First-principles data

MACE-MPA-0+D3(BJ) (machine-learned potential) predicts that ordered SrHf0.5Zr0.5O3 in I4/m, #87 (remark: doubtful: the cell and its end members may not have kept one structure) has a SrZrO3–SrHfO3 mixing energy (I4/mcm endmembers as reference) of 0.949 meV atom⁻¹.